Ba2MnO4 [I4/mmm] by spin-polarised G0W0@HSE06 → HSE06+G0W0 offset of the lowest empty d level above the conduction band minimum 0.00 eV
Sr2O(CN2) [R-3m, no. 166] by HSE → theoretical smallest direct band-gap energy Eg,dir 5.06 eV